* glassy InGaZnO₄, O atom (neighbours Zn at 2.02 Å (which has 4 O), In at 2.11 Å (5 O), In at 2.12 Å (5 O), In at 2.27 Å (5 O); 2.54 Å from the defect) at an O vacancy (charge +2; the missing O was bonded to 3 In; nearest metals In at 2.1 Å, In at 2.2 Å, In at 2.2 Å, Zn at 3.0 Å and In at 3.2 Å), convolved with a 1 eV broadening function, energies calibrated on the observed peak of ZnO: r2SCAN with a full core hole (remark: such values missed their lab check; a learned potential made the glass) onset energy of the oxygen K-edge NEXAFS spectrum at the 0.25 Mb level 531.53 eV, center of gravity of the O K-edge absorption from 528 to 548 eV 538.27 eV, position of the 1st of 3 absorption peaks at the O K edge 533.5 eV, O K-edge absorption peak energy (2nd of 3 peaks) 536.8 eV, O K-edge absorption peak energy (3rd of 3 peaks) 542.4 eV